{"compound": "α-cristobalite SiO₂ (101) with silanol number αOH = 4.9 nm⁻² (single silanols)", "system": "C atom (bonded to H, 2 C and Sc; C-C 1.42 Å, C-Sc 2.46 Å; one of 8 alike) of intact adsorbed Sc(MeCp)3, surface concentration Γ = 0.61 nm⁻²", "method": "r²SCAN ΔSCF on r²SCAN+rVV10 geometries", "remark": "not checked against measurements; partly dissociated, with a bond stretched by over 18%", "core-level C 1s binding-energy shift (relative to C bonded to H, 2 C and Sc in gaseous Sc(MeCp)3, a mean over 8 such atoms) [eV]": -0.16, "initial-state part of the C 1s shift (relative to C bonded to H, 2 C and Sc in gaseous Sc(MeCp)3, a mean over 8 such atoms) [eV]": 0.28, "final-state (screening) part of the C 1s shift (relative to C bonded to H, 2 C and Sc in gaseous Sc(MeCp)3, a mean over 8 such atoms) [eV]": -0.44}